DFT results

[rev-vdW-DF2] Nb5Te4 (space group I4/m), I substituting for Te, 1 in 12 (remark: doubtful: it includes the strain energy of another functional's geometry): substitutional energy = 0.3 eV
[DFT (r2SCAN)] TaMo6 (100) (space group I4/mmm, No. 139), 6.3 Å film (remark: doubtful: the cells may differ in a second way, such as a distortion that only some of them made, so their differences needn't come from the stated change): DOS within ~0.2 eV of EF = 0.948 states/eV per atom
[PET-OMAD-S+D3(BJ) (machine-learned potential)] strontium telluride (10-10) (space group P63/mmc, No. 194), 15.9 Å film: E_surf = 0.7 J/m^2
[DFT (r2SCAN)] CoAu2AgIn (space group P3m1), (11-20) surface, 4.3 Å film (remark: doubtful: the cells may differ in a second way, such as a distortion that only some of them made, so their differences needn't come from the stated change): workfunction = 4.2 eV
[DFT-PBEsol] HfPo (space group P63/mmc, No. 194): ΔHf = -0.2 eV/atom
[DFT (r2SCAN)] La4Ga2Al (10-11) (space group R-3m, No. 166), 13.3 Å film: DOS within ~0.2 eV of EF = 0.772 states/eV per atom
[hybrid DFT (HSE06)] LiGaSi (space group F-43m), (110) surface, 4.1 Å film: calculated direct band gap = 0.949 eV
[r2SCAN+rVV10] ordered Cu2Te0.5Se2.5 (space group Pmmn, No. 59): DOS within ~0.4 eV of EF = 0.575 states/eV per atom
[DFT (r2SCAN)] Ba2N2At (space group C2/c, No. 15): ΔHf = -1.2 eV/atom
[hybrid DFT (HSE06)] Ti5Se4 (space group I4/m), Si substituting for Ti (12-fold site), 1 in 15: substitutional energy = 1.2 eV
[DFT-PBEsol] Zr2Pt2AlBi (110) (space group I-42d, No. 122), 6.7 Å film: workfunction = 4.0 eV
[PET-OMat-S (machine-learned potential)] Hf2VC3 (space group P-3m1, No. 164): ΔHf = -0.8 eV/atom
[SevenNet-0 (machine-learned potential)] SnPb5O8 (space group P2/m): V/N = 18 Å3/atom
[DFT-PBEsol] NbW (space group Amm2), (010) surface, 11.2 Å film (remark: doubtful): DOS within ~0.2 eV of EF = 0.986 states/eV per atom
[DFT-PBEsol] Ta8Rh, (110)-oriented film, about 14 Å thick: lattice parameter a = 3.305 Å, b = 13.65 Å, mean nearest-neighbour distance = 2.758 Å, thickness between the outermost atoms = 11.26 Å
[hybrid DFT (HSE06)] Sr2Zn3InAl4 (space group P-4m2, No. 115), neutral aluminum-site vacancy (site 1 of 3), 30-atom cell, from the pure elements (remark: doubtful: it includes the strain energy of another functional's geometry): formation energy = 1.5 eV
[DFT (r2SCAN)] Ba2SrSb2 (space group P-3m1, No. 164), bismuth-on-antimony substitution, 1 in 12: lattice parameter a = 5.806 Å, lattice parameter c = 7.407 Å, mean distance between the dopant and its 8 nearest neighbours = 3.618 Å, change in average atomic volume = 0.380 %
[hybrid DFT (HSE06)] Zr2Ti5NiSi8 (space group Pm, No. 6), neutral interstitial oxygen atom, 32-atom cell: DOS within ~0.4 eV of EF = 0.327 states/eV per atom
[DFT-PBEsol] Nb2MoWPt2Al10 (space group Fmm2): V/N = 15 Å3/atom
[rVV10] ordered In0.625Ga0.375Se0.5S0.5 (space group P1, No. 1), neutral selenium-site vacancy (site 4 of 4), 32-atom cell, from the pure elements: formation energy = 1.8 eV
[DFT-PBEsol] Ba2AuO2Br (space group R-3m, No. 166): C33 = 65.09 GPa, C44 = 12.05 GPa, Poisson's ratio (Hill) = 0.361, longitudinal sound speed in the polycrystalline material = 3.221 km/s, aggregate shear-wave velocity VS = 1.503 km/s, θD^el = 169.7 K
[r2SCAN+SOC] TiAgZnIn (110) (space group P4mm, No. 99), 6.3 Å film: DOS within ~0.2 eV of EF = 0.812 states/eV per atom
[hybrid DFT (HSE06)] Fe2Co (space group I4/mmm): net spin moment = 2.6 Bohr magnetons per atom
[DFT (LDA)] Na2Mn3Cl8 (space group R-3m, No. 166), iodine-on-chlorine substitution (3-fold site), 1 in 16: total magnetization of the cell = 30 μ_B, largest atomic spin magnetic moment = 4.309 μ_B